DFT results

reaction Ru(C2H5)Cp(CO)2(g) + 2 CH3CH(CH3)OH(g) → Ru(s) + 2 CH3C(CH2)OH(g) + 7/2 C2H4(g) + 2 CO(g); r2SCAN+rVV10//rev-vdW-DF2 (remark: this method missed its lab check, putting depositions too far uphill); reaction energy (electronic): 5.46 eV; Gibbs reaction energy at 200 °C, all gases at 1 bar each: 1.65 eV; Gibbs reaction energy at 300 °C, all gases at 1 bar each: 0.94 eV; Gibbs reaction energy at 400 °C, all gases at 1 bar each: 0.24 eV